Calculated properties

* Ti$_{2}$Rh [No. 139], Mn atom occupying a Ti lattice site, 1-in-18 replacement: DFT-PBEsol substitutional energy 1.1 eV
* Na$_{2}$PdCl$_{6}$, two-dimensional crystal: HSEsol calculated largest gap near E$_{F}$ 3.065 eV, calculated ε(lowest unoccupied) − ε(highest occupied) 3.065 eV
* B2 NpAs: MACE-MPA-0 (machine-learned potential) G$_{VRH}$ 12.99 GPa, E$_{Hill}$ 37.15 GPa, elastic modulus C$_{11}$ 95.62 GPa, elastic modulus C$_{12}$ 83.45 GPa, elastic modulus C$_{44}$ 21.47 GPa, ν$_{H}$ 0.429
* CaPd$_{4}$Ga$_{6}$ [No. 187]: optB88-vdW density of electronic states g(E) within roughly 0.4 eV on either side of the Fermi level 0.345 states/eV per atom
* ordered Cd$_{0.8}$Zn$_{0.2}$Se (11-20) [No. 160], film thickness 6.3 Å: r2SCAN+D3(BJ) E$_{vac}$ − E$_{CBM}$ 4.0 eV
* ZrVRh$_{6}$ [No. 123], neutral Zr vacancy, 32-site supercell: DFT-PBEsol density of electronic states g(E) within roughly 0.4 eV on either side of the Fermi level 0.915 states/eV per atom
* PdFePt5 [Cm]: SevenNet-0 (machine-learned potential) incompressibility 212 GPa
* BiAs$_{3}$ (0001) [No. 166], film thickness 11.0 Å: PET-OMAD-S (machine-learned potential) surface energy γ 0.2 J/m²
* Mg$_{3}$In$_{2}$SnO$_{8}$ [No. 8], neutral O vacancy (site 6 of 8), 28-site supercell: DFT (r2SCAN) average outward relaxation of the first-neighbor shell around the defect -0.019 Å, maximum host-atom displacement 0.259 Å
* BaTa$_{2}$O$_{6}$ [No. 162]: MACE-MPA-0 (machine-learned potential) G$_{VRH}$ 39.76 GPa, E$_{Hill}$ 103.5 GPa, elastic modulus C$_{11}$ 208.3 GPa, elastic modulus C$_{12}$ 106.4 GPa, elastic modulus C$_{13}$ 37.79 GPa, elastic modulus C$_{33}$ 94.15 GPa
* SrNi$_{2}$ZnF$_{8}$ [No. 65], S atom occupying a F lattice site (next to 2 Ni and 1 Zn), 1-in-32 replacement: DFT (r2SCAN) net spin magnetisation per cell 17 Bohr magnetons, maximum local spin moment 1.763 Bohr magnetons
* Hf3ZrTi2N6 [P1]: GAM density of electronic states g(E) within roughly 0.4 eV on either side of the Fermi level 0.374 states/eV per atom
* ordered GaAs$_{0.5}$Sb$_{0.5}$ [No. 156], Ge atom occupying a Ga lattice site (next to 4 Sb), 1-in-16 replacement: DFT-PBEsol (remark: doubtful) substitutional energy 0.8 eV
* Hf4ZnGa [P4/mcc], (101) surface, 8.1 Å film: DFT-PBEsol surface energy γ 2.0 J/m²
* CuV$_{2}$O$_{6}$ (110) [No. 2], film thickness 6.4 Å: WC ionization energy 7.3 eV
* CoPt6Ni5 [P4/mmm], neutral Pt-on-Ni antisite (site 2 of 3), 48-atom cell, from the pure elements: DFT-PBEsol E$_{form}$ 0.3 eV
* Sr2IrPt3Ge4 [P-4m2], neutral Sr interstitial, 30-atom cell, from the pure elements: DFT-PBEsol E$_{form}$ 4.2 eV
* Ba$_{2}$Sr$_{6}$Au (111) [No. 225], film thickness 14.1 Å: HSE03 (remark: doubtful) density of electronic states g(E) within roughly 0.2 eV on either side of the Fermi level 1.144 states/eV per atom
* chalcopyrite AgGaS2 [I-42d], Hg substituting for Ag, 1 in 8: hybrid DFT (HSE06) calculated largest gap near E$_{F}$ 1.698 eV, calculated ε(lowest unoccupied) − ε(highest occupied) 0.000 eV; vs experimental value: undoped AgGaS2 (I-42d): band gap 2.75 eV (298 K)
* Mg$_{2}$Au$_{2}$Ag (100) [No. 127], film thickness 11.2 Å: DFT-PBEsol vacuum work function 4.0 eV
* monoclinic AlLaGeO5 [C2/c]: DFT (r2SCAN) average electron effective mass 0.43 m0
* SrTaIr [P4/nmm]: DFT (r2SCAN) lattice constant a 4.522 Å, length of lattice vector c 7.542 Å, crystal density 9.921 g/cm³, average distance from each atom to its closest neighbor 2.878 Å, min. internuclear distance 2.573 Å
* Ni2B [I4/mcm], Be substituting for Ni, 1 in 16: PBEsol+DMFT maximum long-time d-shell magnetic moment in the paramagnetic phase 0.078 Bohr magnetons, max. instantaneous d moment 1.038 Bohr magnetons
* Sc$_{8}$P$_{3}$S$_{4}$O [No. 166], B atom occupying a S lattice site (site 1 of 2), 1-in-8 replacement: PET-OMat-S (machine-learned potential) substitutional energy 2.4 eV
* trigonal BaSi2 [P-3m1], neutral K interstitial, 54-atom cell, Si-rich: DFT-PBEsol (remark: doubtful: the cells may differ in a second way, such as a distortion that only some of them made, so their differences needn't come from the stated change) E$_{form}$ 2.8 eV
* ordered MgAl$_{0.5}$Ga$_{1.5}$O$_{4}$ [No. 8]: DFT-PBEsol ΔH$_{f}$ -2.4 eV per atom
* V$_{2}$MnPd$_{6}$ (001) [No. 12], film thickness 7.7 Å: DFT-PBEsol (remark: doubtful) surface energy γ 2.1 J/m²
* Ni$_{6}$ZnSn [No. 187], neutral Zn-on-Ni antisite (site 2 of 2), 24-site supercell: HISS density of electronic states g(E) within roughly 0.4 eV on either side of the Fermi level 0.231 states/eV per atom, maximum local spin moment 0.928 Bohr magnetons
* Y$_{3}$Sc$_{2}$In$_{3}$N$_{8}$ [No. 12], neutral Y vacancy (site 1 of 2), 32 atoms per supercell, pure elements as reference: r2SCAN+D3(BJ)-ATM (remark: doubtful: it includes the strain energy of another functional's geometry) E$_{form}$ 9.5 eV
* ZrRuSi [No. 9], neutral Ru-on-Zr antisite (11-fold site), 36 atoms per supercell, pure elements as reference: rMS-RPBEl (remark: doubtful: it includes the strain energy of another functional's geometry) E$_{form}$ 2.2 eV
* SrPd$_{2}$As$_{4}$ [No. 139]: DFT-PBEsol elastic modulus C$_{33}$ 115.5 GPa, elastic modulus C$_{44}$ 2.84 GPa, frequency of the highest optical mode at Γ in the computed cell 277.0 cm^-1, ν$_{H}$ 0.435, polycrystalline longitudinal sound velocity 3.881 km s⁻¹, v$_{t}$ (polycrystal) 1.314 km s⁻¹
* CrCo$_{2}$Zn$_{2}$ [No. 139], neutral Co-on-Cr antisite, 25 atoms per supercell, pure elements as reference: hybrid DFT (HSE06) (remark: doubtful: it includes the strain energy of another functional's geometry) E$_{form}$ -0.4 eV